Calculated properties

C6O3N6 (#4), (11-1) face / r2SCAN+rVV10 / specific surface energy: 0.1 J m-2